## ordered Hf₁.₅Zr₀.₅Co (space group #26), (110) facet, film 11.4 angstroms in thickness
r2SCAN meta-GGA results
surface energy: 2.2 J/m2

## Co1 Mn1 Zn2 (space group #139), (100) facet, film 7.3 angstroms in thickness
DFT-LDA results
remark: doubtful: it includes the strain energy of another functional's geometry
surface energy: 2.5 J/m2